hybrid DFT (HSE06) predicts that orthorhombic Zr2BeSrN4 (space group Cmcm, orthorhombic) has a theoretical smallest valence-to-conduction band separation at the same k-point of 1.70 eV and a theoretical band gap with SOC of 1.47 eV.

r2SCAN+U predicts that monoclinic Cr2Ac3LiO9 (space group C2, monoclinic) has a shortest Cr–O distance of 1.81 Å, a shortest Li–O distance of 2.03 Å and a shortest Ac–O distance of 2.70 Å.

DFT (r2SCAN) predicts that orthorhombic InFe2Y2 (space group Cmmm, orthorhombic) has a log-log slope of magnetic moment versus volume of 0.66 and a K of 68.1 GPa.

hybrid DFT (HSE06) gives orthorhombic CrCl2F (space group Immm, orthorhombic) a theoretical Eg of 3.73 eV.

r2SCAN+U gives trigonal WMnBaO6 (space group P312, trigonal) a CBM effective mass of 3.00 m₀.

DFT (r2SCAN) gives monoclinic In2ZnLa2 (space group C2/m, monoclinic) a number of 5d electrons per lanthanum atom in filled states of 2.2, a centre of gravity of the occupied La 5d states with respect to the Fermi energy of -1.51 eV, a number of 4f electrons per lanthanum atom in filled states of 0.1, a centre of gravity of the occupied La 4f states with respect to the Fermi energy of -0.94 eV, a number of 3d electrons per zinc atom in filled states of 9.9 and a centre of gravity of the occupied Zn 3d states with respect to the Fermi energy of -7.15 eV.

DFT (r2SCAN) gives tetragonal Ta4SiP (space group P4/mcc, tetragonal) an optical reflectivity R at 450 nm of 51 %, an optical reflectivity R at 550 nm of 52 %, an optical reflectivity R at 633 nm of 51 % and an optical reflectivity R at 650 nm of 50 %.

r2SCAN+rVV10 predicts that triclinic C18H20N4NiO6 (space group P-1, triclinic) has an enthalpy of formation of -0.36 eV/atom.

r2SCAN+rVV10 gives CdI2-type HfTe2 a main component Vzz of the EFG tensor at Hf of -10.0 ×10²¹ V/m², a Hf quadrupolar asymmetry parameter ηQ of 0.00, an absolute value of eQV_zz/h at the hafnium nucleus of 819 MHz, a frequency of the uppermost Hf NQR line of 175 MHz, a main component Vzz of the EFG tensor at Te of -2.66 ×10²¹ V/m² and a Te quadrupolar asymmetry parameter ηQ of 0.00.

r2SCAN+U shifted to the HSE06 gap gives orthorhombic K3NiCO7P (space group Pmmn, orthorhombic) an absorption threshold for vertical transitions at α = 1 μm⁻¹ of 5.66 eV, a theoretical blueshift of the absorption onset from the bandgap of 0.05 eV, an absorption threshold for vertical transitions at α = 10 μm⁻¹ of 5.86 eV, an α at 589 nm (direct transitions only) of 0.00 per μm and a limiting efficiency of a 0.5-micrometre-thick solar cell based on the direct absorption spectrum of 0.0 %.

DFT (r2SCAN) predicts that CsK2AuO2 (space group Pnma) has a Pugh ratio (K/G) of 3.05, a longitudinal sound velocity of 2.85 km s⁻¹, a sound velocity vT (shear mode) of 1.36 km s⁻¹, a vm of 1.53 km s⁻¹, a T_Debye of 159 K and a minimum lattice thermal conductivity κ_min of 0.37 W/m-K.

r2SCAN shifted to the HSE06 gap predicts that orthorhombic MgBaHF3 (space group Cmcm, orthorhombic) has a refractive index n along [100] at λ = 589 nm of 1.59, a RI at 589 nm (along b) of 1.57 and a refractive index n in the crystallographic c direction at λ = 589 nm of 1.62.